- FePtPd6Ni8 (Cmmm, orthorhombic): SOGGA (remark: doubtful: it includes the strain energy of another functional's geometry) ΔE_mix vs. I4/mmm PtPd3Ni4 and I4/mmm FePd3Ni4 2.711 meV/atom